Computed values

r2SCAN meta-GGA gives Mn-doped Σ11 (332)[1-10] symmetric tilt grain boundary in bcc Mo (substituted for the most compressed Mo atom, one solute atom per 0.93 nm² of grain boundary) (remark: this method missed its lab check) a segregation energy ΔE_seg from a bulk Mo substitutional site (negative if bound) of 0.24 eV.